Computed values

MgZn2As2 [P-3m1] was studied in HSEsol, where its net spin moment equals 0.00 μB per atom.
Within r2SCAN+rVV10, Mo2Te3Se [Pm] is found to have a formation enthalpy of -0.40 eV atom⁻¹.